{"compound": "La4IrAu2", "space_group": "C2/m", "method": "DFT-r2SCAN", "E_form [eV atom⁻¹]": -0.75}